{"compound": "tetragonal ordered CsCaP0.5As0.5", "space_group": "I-4m2, no. 119", "method": "r²SCAN", "formation energy [eV per atom]": -1.02}